r²SCAN+rVV10 with HSE06 band edges run on hexagonal Hf(0001)/hexagonal LaSeF(10-10), lattice match 2 (remark: this method failed a lab check: a barrier's change between two metals on one substrate) finished: n-type barrier height = 0.00863 eV, p-type barrier height = 2.44 eV
r²SCAN with hybrid band edges run on amorphous Al0.7Sc0.3O1.5/GaN interface (remark: a learned potential made the glass; this method failed a lab check: barrier for electrons) finished: electron tunneling barrier = 2.31 eV
r²SCAN+rVV10 with HSE06 band edges run on W(100) (Pm-3n)/SiC(100) (F-43m) (remark: this method failed a lab check: a barrier's change between two metals on one substrate) finished: n-type barrier height = 0.461 eV, p-type barrier height = 1.76 eV; vs experimental value: W on SiC: Schottky barrier for electrons = 0.79 eV (n-type, CVD W), Schottky barrier for holes = 1.89 eV (p-type, CVD W)
r²SCAN+rVV10 with HSE06 band edges run on hexagonal Zr(10-11)/monoclinic Ba2ZnO3(001), lattice match 3 (remark: this method failed a lab check: a barrier's change between two metals on one substrate) finished: n-type barrier height = 1.08 eV, p-type barrier height = 3.39 eV
r²SCAN+rVV10 with HSE06 band edges run on Fm-3m Al(111) on I4/mmm Ca4Bi2O(001) (remark: this method failed a lab check: a barrier's change between two metals on one substrate) finished: n-type barrier height = 0.678 eV, p-type barrier height = 0.245 eV
r²SCAN+rVV10 with HSE06 band edges run on hexagonal LaZn5(10-10)/rhombohedral NaErS2(10-14) (remark: this method failed a lab check: a barrier's change between two metals on one substrate; 4f levels left out) finished: n-type barrier height = 0.670 eV, p-type barrier height = 2.47 eV
r²SCAN+rVV10 with HSE06 band edges run on cubic Ag(110)/tetragonal ZnGeAs2(101), lattice match 2 (remark: this method failed a lab check: a barrier's change between two metals on one substrate) finished: n-type barrier height = 0.721 eV, p-type barrier height = 0.300 eV
r²SCAN+rVV10 with HSE06 band edges run on hexagonal MoP(0001)/tetragonal Sr3SiO5(110) (remark: this method failed a lab check: a barrier's change between two metals on one substrate) finished: n-type barrier height = 3.62 eV, p-type barrier height = 1.99 eV